DFT results

At the DFT-r2SCAN level, the (110) face of zinc blende SiGe (slab thickness 11.8 Å, H-passivated) shows a γ (relative to bulk and molecular H2) of 0.231 J/m².
At the DFT (LDA) level, the (11-20) surface of hexagonal-diamond Ge [P63/mmc] (10.0 Å film, hydrogen-capped) (remark: doubtful: it includes the strain energy of another functional's geometry) shows a γ (relative to bulk and molecular H2) of 0.314 J/m².